- LiSr2CuO4 (P4/mmm), on the lattice of LiSr2AgO4: HSE06 lowest Γ-point phonon frequency excluding acoustic modes (imaginary reported as negative) -77.65 1/cm
- Au3Zn (No. 123): vdW-DF-cx lowest Γ-point phonon frequency excluding acoustic modes (imaginary reported as negative) 65.27 1/cm
- PbGe2Si2 (No. 44), same cell size and shape as SnGe2Si2: r2SCAN lowest Γ-point phonon frequency excluding acoustic modes (imaginary reported as negative) 35.34 1/cm
- Ca3As2P (No. 189), under uniaxial strain of +1.5% in the [0001] direction, other dimensions fixed: SevenNet-0 (machine-learned potential) lowest Γ-point phonon frequency excluding acoustic modes (imaginary reported as negative) 69.81 1/cm
- MgGePAs (R3m): PET-OMat-S (machine-learned potential) lowest Γ-point phonon frequency excluding acoustic modes (imaginary reported as negative) 70.34 1/cm
- InGa2B2As5 (No. 160), external pressure of 1.5 GPa: SevenNet-0 (machine-learned potential) lowest Γ-point phonon frequency excluding acoustic modes (imaginary reported as negative) 28.32 1/cm
- D022 TaNi3 (No. 139), (001) biaxial strain, ε = -2.4%: HSE06 lowest Γ-point phonon frequency excluding acoustic modes (imaginary reported as negative) 155.9 1/cm
- double perovskite Sr2AlNbO6, under uniaxial strain of +1.6% in the [110] direction: PBEsol lowest Γ-point phonon frequency excluding acoustic modes (imaginary reported as negative) -60.98 1/cm, orientationally averaged electronic relative permittivity εr,∞ 4.640, zero-frequency electronic refractive index (directional average) 2.154
- Sc4PtAg3 (No. 123): PBEsol lowest Γ-point phonon frequency excluding acoustic modes (imaginary reported as negative) 55.53 1/cm
- ZrTe (No. 186): PBEsol lowest Γ-point phonon frequency excluding acoustic modes (imaginary reported as negative) -33.31 1/cm
- FrCuS (Cmcm): r2SCAN lowest Γ-point phonon frequency excluding acoustic modes (imaginary reported as negative) 26.25 1/cm, orientationally averaged electronic relative permittivity εr,∞ 3.988, zero-frequency electronic refractive index (directional average) 1.997
- bromellite (BeO), [0001]–[1-100] shear strain: +5.4%: r2SCAN lowest Γ-point phonon frequency excluding acoustic modes (imaginary reported as negative) 335.9 1/cm, Tr(κL)/3 at 300 K 321.9 W/m·K, phonon thermal conductivity κph in the plane normal to c at 300 K 328.5 W/m·K, lattice thermal conductivity parallel to c (300 K) 308.6 W/m·K, κl,avg (300 K, no isotope scattering) 328.7 W/m·K [observed: unstrained BeO (P63mc): thermal conductivity 272 W/(m K) (300 K, 99.5% BeO), thermal conductivity 260 W/(m K) (ceramic, 293 K); unstrained BeO (bromellite, P63mc): thermal conductivity 370 W/(m K) (in the basal plane)]
- YSc6GaN8 (No. 65): r2SCAN lowest Γ-point phonon frequency excluding acoustic modes (imaginary reported as negative) 59.40 1/cm
- Ag2HgPbSe2Te2 (No. 42): r2SCAN (remark: metallic, and in good metals electrons carry most of the heat; the lattice part leaves out scattering by electrons, so may be too high) lowest Γ-point phonon frequency excluding acoustic modes (imaginary reported as negative) 20.09 1/cm, Tr(κL)/3 at 300 K 0.610 W/m·K, κl,avg (300 K, no isotope scattering) 0.610 W/m·K
- MgWPt2 (No. 123): PET-OMat-S (machine-learned potential) lowest Γ-point phonon frequency excluding acoustic modes (imaginary reported as negative) 90.70 1/cm
- MgHf2Sn (No. 123): LDA lowest Γ-point phonon frequency excluding acoustic modes (imaginary reported as negative) 124.8 1/cm
- ZrIr2Ga (No. 139), same cell size and shape as TiIr2Ga: PBEsol lowest Γ-point phonon frequency excluding acoustic modes (imaginary reported as negative) 152.2 1/cm
- Ga4N3P (No. 215): PBEsol lowest Γ-point phonon frequency excluding acoustic modes (imaginary reported as negative) 149.0 1/cm, Tr(κL)/3 at 300 K 51.90 W/m·K, κl,avg (300 K, no isotope scattering) 54.98 W/m·K
- BaCdIn3 (No. 119): MACE-MPA-0 (machine-learned potential) lowest Γ-point phonon frequency excluding acoustic modes (imaginary reported as negative) 14.08 1/cm
- Ca2RhAgGa (No. 44), same cell size and shape as Ca2RhCuGa: PBEsol lowest Γ-point phonon frequency excluding acoustic modes (imaginary reported as negative) 84.54 1/cm
- NbPt2 (No. 71), under biaxial strain of +1.6% in the (001) plane, other dimensions fixed: PBEsol lowest Γ-point phonon frequency excluding acoustic modes (imaginary reported as negative) 97.84 1/cm
- NaHClBr (No. 8), under biaxial strain of +1.5% in the (100) plane, other dimensions fixed: r2SCAN lowest Γ-point phonon frequency excluding acoustic modes (imaginary reported as negative) 67.01 1/cm, orientationally averaged electronic relative permittivity εr,∞ 2.396, zero-frequency electronic refractive index (directional average) 1.548
- ordered CdS0.2Se0.2Te0.6 (No. 160): Stillinger-Weber (force field) lowest Γ-point phonon frequency excluding acoustic modes (imaginary reported as negative) 33.35 1/cm
- Cu2Te2Se (R-3m): PET-MAD-S 1.6 (machine-learned potential) lowest Γ-point phonon frequency excluding acoustic modes (imaginary reported as negative) -71.36 1/cm
- Al4SbAs3 (P21): GFN1-xTB (tight binding) lowest Γ-point phonon frequency excluding acoustic modes (imaginary reported as negative) 36.70 1/cm
- ordered Sn0.25Si0.75 (No. 187): PBEsol lowest Γ-point phonon frequency excluding acoustic modes (imaginary reported as negative) 46.99 1/cm, phonon thermal conductivity κph in the plane normal to c at 300 K 38.70 W/m·K
- Pd2CuSn4 (No. 166), [0001]–[1-100] shear strain: +5.4%: PET-OMAD-S (machine-learned potential) lowest Γ-point phonon frequency excluding acoustic modes (imaginary reported as negative) 54.31 1/cm
- TiWVC3 (No. 156), (10-10) biaxial strain, ε = -1%: r2SCAN lowest Γ-point phonon frequency excluding acoustic modes (imaginary reported as negative) 110.4 1/cm
- In2Ga5P7 (I-4m2): PBEsol lowest Γ-point phonon frequency excluding acoustic modes (imaginary reported as negative) 50.72 1/cm
- Mg2CdZnO4 (I-42m), +2.4% biaxial strain in the (001) plane: r2SCAN lowest Γ-point phonon frequency excluding acoustic modes (imaginary reported as negative) 126.8 1/cm, orientationally averaged electronic relative permittivity εr,∞ 3.716, zero-frequency electronic refractive index (directional average) 1.928
- ordered Ta2Ge0.5Si0.5 (No. 97): PBEsol lowest Γ-point phonon frequency excluding acoustic modes (imaginary reported as negative) 91.83 1/cm, basal-plane ρe-ph at 300 K 52.20 μΩ·cm, phonon-limited resistivity along the c axis at 300 K 34.95 μΩ·cm, electron-phonon coupling parameter 0.432, mean free path of electrons at 300 K 4.141 nm
- Pb3CdSe4 (No. 12), (010) biaxial strain, ε = -0.75%: r2SCAN lowest Γ-point phonon frequency excluding acoustic modes (imaginary reported as negative) 45.06 1/cm